compound; symmetry; functional; density of states within about 0.4 eV of the Fermi energy [states/eV per atom]
ordered PdSi0.5Ge0.5; Pmc21, No. 26; PBE; 0.261